Relaxed structures from a DFT study of Zn on Hf's site near the interface of amorphous HfO2 on amorphous InGaZn4O7

They can include metastable forms and reference structures, such as a clean host or a free molecule. Learned potentials proposed many of the starting structures, and made any amorphous part.

A periodic cell (Ga22Hf79In22O314Zn89), relaxed in HSE06:
526
Lattice="11 11 0 -11 11 0 0 0 26.5684" pbc="T T T"
O -6.601 8.631 0.012
O 4.919 8.767 0.362
O 3.092 6.679 0.589
O 0.071 7.162 0.597
O 2.938 17.486 0.589
O -0.102 18.199 0.58
In 1.412 2.566 0.843
In 1.51 13.615 0.786
O -4.216 8.988 0.863
O -1.256 9.508 0.92
O 9.428 9.547 0.912
Zn -0.107 21.867 0.941
Zn 0.164 10.84 1.016
Zn -3.648 7.137 1.091
O -9.224 10.038 1.119
Zn -8.197 8.427 1.239
O 6.092 8.606 1.206
O 1.938 10.002 1.213
Zn -3.722 17.934 1.154
O -4.839 5.614 1.3
O -4.914 16.415 1.339
O 1.461 4.551 1.434
O -5.9 10.955 1.448
Zn -5.084 12.736 1.366
Zn 5.936 12.97 1.391
O 1.285 15.551 1.411
Zn 3.5 11.188 1.529
Zn 2.818 8.386 1.566
In -3.006 10.499 1.565
In 7.501 10.473 1.554
Zn 4.375 17.018 1.91
O -0.192 1.624 1.998
Zn 4.363 5.98 2.001
Zn -7.762 11.069 2.033
O 5.356 11.235 2.039
O -0.097 12.608 1.993
Zn -0.825 7.9 2.205
O 7.767 12.46 2.238
Zn -0.955 19.012 2.189
O -3.15 12.406 2.288
O 2.677 12.846 2.347
Zn -5.492 9.196 2.409
O -8.449 12.843 2.452
O -5.597 14.066 2.636
O 5.347 14.393 2.576
O -2.128 4.131 2.706
Zn -4.096 4.462 2.709
O -6.827 7.877 2.72
O -2.132 15.09 2.684
Zn -4.121 15.247 2.719
Ga -1.762 2.354 2.756
O -2.577 7.241 2.787
Ga -1.67 13.342 2.759
O -2.633 18.198 2.758
O 4.018 7.684 2.961
Zn 1.437 5.136 3.225
Zn 5.317 9.036 3.171
Zn 1.431 16.197 3.184
O 3.442 5.302 3.643
O -4.005 9.947 3.55
O 7.053 9.855 3.583
Zn 1.057 12.761 3.645
O 3.399 16.507 3.598
Zn 0.919 1.824 3.701
O 0.084 6.472 3.689
In -7.309 14.138 3.718
In 3.686 14.255 3.675
O 0.065 17.468 3.697
O -0.771 9.149 3.938
O -7.1 10.586 3.92
O -0.727 20.139 3.927
In -1.979 5.698 4.15
Zn 5.659 11.463 4.066
In -2.005 16.676 4.111
O 4.081 10.319 4.166
O 1.653 3.495 4.425
Zn -2.847 8.655 4.404
Zn -5.298 11.218 4.367
O 1.696 14.507 4.356
Ga 3.686 18.186 4.421
O -1.099 1.854 4.492
Zn 8.243 8.699 4.525
O -1.033 12.844 4.49
O -3.934 4.895 4.644
O -3.955 15.84 4.616
O 2.181 19.344 4.62
Ga 3.486 6.913 4.712
O 2.1 8.299 4.651
Zn -0.889 10.925 4.725
Zn 10.11 10.923 4.711
Ga 0.326 7.919 4.821
Ga 0.398 18.901 4.792
O 4.938 13.125 4.999
O -9.762 11.306 5.1
O 1.297 11.281 5.071
O -6.064 13.052 5.079
Ga 2.706 9.956 5.213
Ga -8.288 10.056 5.158
Zn -4.702 14.342 5.502
Zn 6.306 14.386 5.496
O -5.959 7.437 5.614
O 5.023 7.398 5.635
O -2.744 7.195 5.679
O -2.762 18.153 5.67
Zn 1.008 4.647 5.909
O -0.987 4.948 5.882
Zn 0.972 15.61 5.885
O -1.026 15.906 5.853
Zn -4.529 17.136 6.046
Zn -1.478 3.046 6.092
Zn -4.519 6.165 6.086
O -2.114 10.414 6.128
O 8.871 10.378 6.096
Zn -1.471 14.01 6.078
O 2.386 6.047 6.247
O 5.991 10.861 6.305
O -5.002 10.847 6.35
O 2.191 16.971 6.461
O 0.049 7.895 6.628
Ga 1.182 12.306 6.635
O 0.008 18.907 6.577
Ga 1.152 1.342 6.658
Zn 5.346 9.012 6.683
Zn 4.658 12.25 6.713
O -3.267 13.404 6.737
O 7.725 13.413 6.715
Zn -5.671 8.992 6.753
Zn -6.373 12.249 6.798
O 0.415 2.979 6.936
O 3.232 9.421 6.946
O -7.642 9.644 6.853
Ga -3.347 11.497 6.942
Ga 7.634 11.489 6.901
O 0.439 13.938 6.915
O -5.649 15.532 6.907
O 5.334 15.548 6.903
In -1.574 6.548 7.347
In -1.569 17.518 7.313
Zn -0.858 9.548 7.383
O 2.849 12.079 7.387
O -8.197 12.179 7.448
Zn -0.85 20.549 7.371
Zn 3.688 5.269 7.532
Zn 3.644 16.246 7.501
Zn 1.983 7.676 7.575
O 0.096 0.269 7.72
O 0.131 11.247 7.716
Zn 1.796 18.461 7.698
O -3.383 5.512 8.008
O -3.356 16.49 8.021
O 6.319 8.334 8.319
O -4.7 8.318 8.35
In -4.424 14.644 8.423
In 6.555 14.65 8.421
Ga -8.353 10.435 8.464
Ga 2.637 10.437 8.498
O -5.774 13.018 8.505
O 5.224 13.01 8.462
Zn 0.618 3.879 8.731
O 7.684 11.246 8.719
Zn 0.645 14.877 8.702
O -0.29 16.591 8.727
O -0.339 5.565 8.75
O 3.466 6.877 8.845
O -1.657 8.378 8.765
O -3.336 11.242 8.751
O -1.628 19.373 8.759
O 1.447 20.046 8.821
O 2.587 4.146 8.918
O 1.438 9.069 8.904
O 2.603 15.105 8.944
O 3.461 17.865 8.902
Zn -7.706 13.342 9.211
Zn 3.327 13.321 9.205
Zn 4.626 8.345 9.422
Ga 0.243 11.911 9.441
Ga 0.241 0.904 9.451
Zn -6.398 8.332 9.467
In -4.272 6.445 9.625
O -6.822 10.233 9.602
O 4.185 10.241 9.606
Zn -5.28 11.535 9.625
Zn 5.741 11.523 9.577
In -4.261 17.452 9.604
O -0.305 2.573 9.831
In -3.342 9.334 9.811
In 7.687 9.335 9.785
O -8.968 11.726 9.847
O 2.043 11.773 9.832
O -0.315 13.583 9.802
O -5.658 15.901 10.036
O 5.356 15.879 10.048
In -0.117 8.928 10.298
In -0.084 19.933 10.294
O -0.898 10.878 10.388
O 10.102 10.864 10.388
Zn -2.752 12.341 10.436
Zn 8.257 12.339 10.422
O -3.646 14.112 10.406
O 7.367 14.107 10.395
In 3.301 5.513 10.467
Ga -0.737 5.913 10.481
In 3.314 16.477 10.479
Ga -0.727 16.915 10.459
O 6.069 7.995 10.829
O -2.583 6.108 10.896
O -4.945 7.985 10.857
O -2.572 17.11 10.879
O -6.945 13.086 11.039
O 4.083 13.079 11.044
O 0.48 7.132 11.105
O -4.113 10.985 11.099
O 6.901 10.982 11.072
O 0.506 18.127 11.077
Zn -5.445 14.348 11.361
Zn 5.58 14.329 11.377
O -2.091 8.875 11.495
In -7.674 10.97 11.539
In 3.344 10.983 11.539
O -2.079 19.865 11.485
Zn -2.58 4.249 11.635
Zn -2.579 15.257 11.631
O -0.578 4.544 11.722
O -0.578 15.551 11.707
Zn -0.237 2.614 11.789
Zn -0.23 13.622 11.762
O -9.404 9.797 11.943
O 3.7 6.963 12.014
O 1.603 9.838 11.955
O 2.313 4.611 12.1
O 2.301 15.602 12.101
O 3.716 17.904 12.087
Zn 2.041 7.982 12.159
Zn -1.582 10.623 12.25
Zn 9.41 10.61 12.246
Zn 2.055 18.946 12.169
O -1.921 12.603 12.296
O 9.075 12.591 12.3
Zn -8.253 13.667 12.413
Zn 2.756 13.669 12.405
Ga 5.171 7.958 12.539
Zn -2.693 18.38 12.542
Zn -2.692 7.383 12.557
Ga -5.833 7.948 12.578
O -6.287 9.733 12.591
O 4.73 9.746 12.59
Zn 6.384 10.798 12.934
O 1.024 1.832 12.992
Zn -4.633 10.79 12.954
O 1.024 12.847 12.975
Zn 0.55 5.465 13.078
Zn 0.55 16.452 13.074
O -5.856 15.014 13.172
O 5.153 15.018 13.177
O -4.454 7.04 13.431
O 6.536 7.035 13.405
O -7.257 11.94 13.458
O 3.737 11.949 13.461
O -2.814 4.102 13.563
O -2.818 15.104 13.56
Zn 3.482 16.114 13.646
Zn 3.475 5.08 13.658
Zn -9.948 10.862 13.706
Zn 1.051 10.872 13.695
O 1.403 7.133 13.775
O -4.452 12.622 13.796
O 6.55 12.626 13.784
O 1.4 18.12 13.788
O -1.436 6.664 13.886
O -0.799 9.979 13.885
Ga -2.724 13.276 13.869
Ga 8.28 13.275 13.876
O -1.441 17.662 13.879
O -0.789 20.976 13.882
Zn -4.5 5.094 13.981
Zn -4.509 16.091 13.973
Zn -0.248 8.129 14.344
O -3.827 9.606 14.3
O 7.186 9.6 14.276
Zn -0.246 19.123 14.337
O 2.955 3.189 14.417
O 2.963 14.207 14.406
O -0.058 4.277 14.647
Zn -6.919 10.268 14.619
Zn 4.08 10.268 14.604
O -0.069 15.272 14.639
O -6.477 8.216 14.743
O 4.52 8.209 14.73
Hf -6.185 13.236 14.691
Hf 4.816 13.25 14.683
O -8.807 9.735 14.908
O 2.191 9.734 14.899
Hf 1.132 2.691 15.005
Hf 1.142 13.699 14.985
O -1.693 12.538 15.195
O 9.335 12.546 15.193
Hf -1.717 16.264 15.349
Hf -1.71 5.263 15.357
Hf 2.584 7.72 15.416
Hf -2.249 10.336 15.392
Hf 8.755 10.335 15.377
Hf 2.586 18.724 15.432
O 3.106 5.759 15.454
Hf -4.48 7.861 15.538
Hf 6.514 7.858 15.51
O 3.11 16.767 15.468
O -3.722 5.904 15.616
O -10.01 11.859 15.619
O 0.981 11.866 15.599
O -3.726 16.906 15.603
O -6.223 11.7 16.034
O 4.775 11.699 16.016
O -5.886 14.778 16.045
O -2.518 8.356 16.122
O 5.109 14.778 16.056
O -2.513 19.355 16.102
O -2.788 3.769 16.245
O 0.654 7.949 16.161
O -2.798 14.776 16.247
O 0.653 18.965 16.164
O 7.535 11.492 16.511
O -0.736 10 16.628
O -3.457 11.475 16.562
O -0.747 21.013 16.639
O 1.841 3.308 16.825
O 1.835 14.317 16.806
Hf -9.683 10.281 16.885
Hf 1.32 10.28 16.862
O -5.588 6.59 17.027
O 5.402 6.575 17.011
O -5.113 9.12 17.024
O 5.894 9.114 16.996
Hf 3.394 4.628 17.135
O -1.169 6.036 17.133
Hf 3.392 15.634 17.145
O -1.166 17.037 17.126
O -8.088 8.767 17.205
O 2.909 8.768 17.185
Hf -2.263 13.077 17.24
Hf 8.742 13.068 17.24
Hf -4.385 4.735 17.383
Hf -4.394 15.729 17.379
Hf -0.886 8.044 17.477
Hf -0.901 19.047 17.458
Hf 5.86 11.086 17.648
Hf -5.144 11.085 17.685
O -0.731 3.519 18.077
O -9.049 11.692 18.111
O 1.961 11.696 18.077
O -0.74 14.515 18.072
Hf -6.502 7.941 18.197
Hf 4.489 7.939 18.169
O -0.82 1.043 18.303
O 2.992 6.228 18.318
O -0.836 12.036 18.295
O -3.741 13.884 18.349
O 7.262 13.893 18.336
O 3.002 17.233 18.35
Hf 0.92 2.305 18.538
Hf 0.921 13.295 18.51
O -6.104 15.262 18.506
O 4.908 15.292 18.511
O 0.353 9.396 18.651
O -3.292 16.831 18.749
O 0.337 20.385 18.662
O -3.293 5.837 18.759
O -2.232 8.681 18.928
O 4.731 9.895 18.938
O -2.24 19.681 18.907
O -6.267 9.894 18.981
O -3.49 11.312 19.021
O 7.545 11.332 18.956
O 2.335 3.808 19.226
Hf -1.415 5.113 19.192
O -5.911 12.498 19.226
O 5.106 12.498 19.182
O 2.343 14.803 19.188
Hf -1.417 16.104 19.19
O 0.309 6.853 19.325
O 0.312 17.839 19.352
Hf -1.627 10.616 19.595
Hf 9.379 10.611 19.576
O 5.658 7.43 19.802
O -5.354 7.441 19.853
Hf 1.877 5.698 20.078
Hf -6.807 14.228 20.103
Hf 4.204 14.232 20.086
Hf 1.866 16.663 20.097
Hf -3.311 7.68 20.293
Hf -3.776 13.003 20.331
Hf 7.23 13.003 20.295
Hf -3.317 18.672 20.261
O -2.33 3.649 20.378
Hf 1.089 8.798 20.384
O -2.329 14.65 20.403
Hf 1.071 19.747 20.389
O 0.646 2.003 20.547
Hf 4.362 10.982 20.528
O 0.644 12.975 20.506
O 2.777 7.594 20.599
O 2.407 10.334 20.621
Hf -6.627 10.974 20.584
O -0.027 4.694 20.75
O -8.581 10.262 20.655
O -0.036 15.658 20.733
O 2.75 18.536 20.682
O 8.995 12.13 20.836
O -1.974 6.412 20.936
O -1.994 12.148 20.852
O -2 17.396 20.934
O -0.113 10.347 21.062
O -5.095 14.425 21.114
O 5.911 14.401 21.111
O -0.105 21.334 21.07
O 3.605 5.028 21.175
O -7.667 12.653 21.213
O 3.365 12.682 21.163
O -2.608 9.532 21.302
O 8.383 9.522 21.281
O 6.204 11.479 21.343
O 3.518 15.902 21.257
O -4.814 11.529 21.425
Hf -0.992 2.74 21.586
Hf 4.722 7.396 21.636
Hf -0.946 13.748 21.557
Hf -6.269 7.405 21.704
O 4.733 9.445 21.84
O -6.217 9.45 21.898
Hf -9.428 11.692 21.871
Hf 1.624 11.763 21.894
O 0.008 7.982 22.088
O 6.745 7.981 22.107
O -0.039 18.965 22.079
O -4.223 7.984 22.161
O 1.448 5.98 22.338
Hf -0.716 5.904 22.442
O 1.386 16.895 22.351
Hf -0.787 16.902 22.476
O -5.201 5.904 22.631
O 5.756 5.9 22.648
Hf -4.308 10.041 22.681
Hf 6.61 10.039 22.65
O -3.151 13.531 22.676
O 7.888 13.554 22.665
O -0.169 1.191 22.944
Hf -0.993 9.883 22.909
O 1.64 14.065 22.855
Hf -1.081 20.87 22.882
O 1.839 3.339 23.05
O 1.513 9.77 23.049
O -0.137 12.114 23.002
Hf -4.437 15.08 22.972
Hf 6.541 15.073 22.966
O -9.503 9.731 23.114
O -0.638 3.955 23.2
Hf 3.056 4.775 23.153
O -0.715 14.945 23.207
Hf 2.827 15.528 23.158
O 3.6 7.263 23.316
O -2.653 5.504 23.448
O -7.406 7.408 23.382
Hf 1.604 7.749 23.489
O 8.276 10.882 23.546
O -2.714 16.512 23.465
Hf 1.547 18.689 23.485
O -2.646 10.885 23.586
O -6.334 14.507 23.64
O 4.598 14.537 23.618
O -2.05 8.273 23.826
O 2.584 11.886 23.776
O -8.72 11.995 23.832
O -2.181 19.294 23.799
O 5.712 11.745 24.041
Hf -3.805 7.1 24.1
Hf 7.102 7.114 24.07
O -5.241 11.607 24.213
O 5.843 8.778 24.384
Hf 0.573 2.508 24.479
O -4.816 8.928 24.472
Hf 0.452 13.508 24.514
O -0.078 17.76 24.51
O 0.113 6.78 24.57
Hf -3.261 12.507 24.634
Hf 7.759 12.493 24.645
Hf -6.983 12.899 24.816
Hf 4.142 12.902 24.846
O 2.416 16.721 24.783
Zn -1.839 4.149 24.877
O 2.629 5.772 24.9
O -0.13 9.691 24.869
O 7.169 14.581 24.942
Zn -1.895 15.166 24.91
O -0.317 20.764 24.858
O -3.822 14.582 24.965
O -1.474 2.151 25.112
Hf -9.207 10.43 25.138
Hf 1.902 10.504 25.071
O -1.486 13.131 25.147
O -5.35 6.166 25.231
O 2.458 8.564 25.233
O 5.643 6.097 25.26
O 2.075 19.371 25.324
Hf -7.073 7.14 25.417
Hf 4.107 7.317 25.426
O 2.372 13.994 25.437
O 2.416 2.916 25.625
Zn 5.539 10.326 25.643
Hf -1.086 8.11 25.703
O -7.322 11.031 25.693
O -0.044 15.179 25.732
Hf -1.221 19.17 25.692
O 0.048 4.161 25.751
O -2.74 6.991 25.93
Hf -5.421 10.208 25.99
O 3.691 11.191 25.995
O 0.834 11.988 26.038
O -2.936 18.169 25.967
O 0.753 0.964 26.052
O 7.16 11.295 26.236
Zn -5.145 15.35 26.242
Zn 5.946 15.469 26.239
O -3.726 11.422 26.326
O -5.908 13.561 26.346
Hf 1.197 5.697 26.364
O 5.094 13.718 26.39
Hf 1.048 16.752 26.353
